Computed values

At the r2SCAN+rVV10 level, one P atom on free-standing pristine monolayer 1H-WSe2 (where it lands) (remark: within the noise) shows a harmonic wavenumber of the guest with the sheet held still (2nd highest mode) of 95 cm-1 and a harmonic wavenumber of the guest with the sheet held still (3rd highest mode) of 61 cm-1. At the r2SCAN+rVV10 level, one CH4 molecule on suspended monolayer hexagonal BN with a 13-atom hole of the three rings around one B whose 9 rim atoms are each passivated by one H (at the transition state for passing through) (remark: within the noise) shows a harmonic wavenumber of the guest with the sheet held still (12th highest mode) of 80 cm-1, a harmonic wavenumber of the guest with the sheet held still (13th highest mode) of 22 cm-1 and a harmonic wavenumber of the guest with the sheet held still (14th highest mode, negative if imaginary) of -36 cm-1. According to r2SCAN+rVV10, a defect-free freestanding 1H-WS2 monolayer with one H atom on it (at the transition state for passing through) (remark: bonds of the sheet break open) has a harmonic wavenumber of the guest with the sheet held still (highest mode) of 1524 cm-1, a harmonic wavenumber of the guest with the sheet held still (2nd highest mode) of 1024 cm-1 and a harmonic wavenumber of the guest with the sheet held still (3rd highest mode, negative if imaginary) of -468 cm-1. At the r2SCAN+rVV10 level, one Ar atom on free-standing graphene with a four-atom hole (one C and its three neighbours) (at the transition state for passing through) shows a harmonic wavenumber of the guest with the sheet held still (highest mode) of 392 cm-1, a harmonic wavenumber of the guest with the sheet held still (2nd highest mode) of 388 cm-1 and an imaginary wavenumber along the path with the sheet held still of 191 cm-1. According to r2SCAN+rVV10, one Xe atom on free-standing monolayer h-BN with a 16-atom hole (four rings, fused as in pyrene) whose 10 rim atoms each carry one H (the relaxed defect's two sides differ, and one is called the upper, at the transition state for passing through) (remark: within the noise) has a harmonic wavenumber of the guest with the sheet held still (highest mode) of 62 cm-1, a harmonic wavenumber of the guest with the sheet held still (2nd highest mode) of 46 cm-1 and a real wavenumber along the path with the sheet held still of 26 cm-1. At the r2SCAN+rVV10 level, single Ar atom on free-standing 1H-MoS2 (monolayer), two S vacancies, one per face, at the shortest possible distance (at the transition state for passing through) (remark: bonds of the sheet break open; new bonds form within the sheet) shows a harmonic wavenumber of the guest with the sheet held still (highest mode) of 315 cm-1 and a harmonic wavenumber of the guest with the sheet held still (2nd highest mode) of 236 cm-1.